{"formula": "a P vacancy with added H near the interface of Al2O3 on In-terminated InP(001)", "case": "2.0 Å into the InP from interface 1, the upper cation-terminated (001) face of InP against Al2O3", "xc": "HISS", "remark": "one site in one model; the passivant doesn't stay bonded at the defect; includes a wider rearrangement of the stack; its depth differs with its charge; the same calculation in HSE06 missed its lab check", "(+2/0) charge transition level above the VBM of InP [eV]": 0.85}